Calculated properties

Compound  System  Theory  Remark  Log10 of the equilibrium fractional coverage by the intact molecule, ignoring reactions (250 °C)
NH2/NH-terminated amorphous Si3N4 (4.3 NH2/nm², 4.3 NH/nm²)  dichlorobis(cyclopentadienyl)hafnium adsorbed on a full inhibitor layer of acetylacetone (enol) (bound by Hacac + NH2* → C5H7O2* + NH3; 3.4 per nm²), less one molecule per cell,, 10 Pa gas pressure, 1.16 nm² cell  transition-state theory on HSE06-D3(BJ)//r2SCAN+rVV10  not checked against measurements; one patch of a glass that a learned potential made; the slab has a lower form; with estimated vibrations  -5.0
a-SiO2 slab with 4.1 surface OH per nm²  pyrrole adsorbed, 10 Pa gas pressure, 1.45 nm² cell  transition-state theory on HSE06-D3(BJ)//r2SCAN+rVV10  not checked against measurements; one patch of a glass that a learned potential made; the reference surface relaxed to a lower form; the slab has a lower form  -3.6
bare Cu(111)  tetrakis(tert-butoxo)hafnium adsorbed on a full inhibitor layer of ethanol (bound by EtOH → C2H5O* + ½ H2; 4.7 per nm²), 1.48 nm² cell, gas at 10 Pa  transition-state theory on optB88-vdW//r2SCAN+rVV10  not checked against measurements; the inhibitors move aside, over an unknown barrier; with estimated vibrations  -5.9
a-HfO2 slab with 6.7 surface OH per nm²  H2 adsorbed on a full inhibitor layer of acetic acid (bound by AcOH + OH* → C2H3O2* + H2O; 6.7 per nm²), 10 Pa gas pressure, 1.19 nm² cell  transition-state theory on r2SCAN+rVV10  this method missed its lab check on layers' densities and losses; one patch of a glass that a learned potential made  -7.3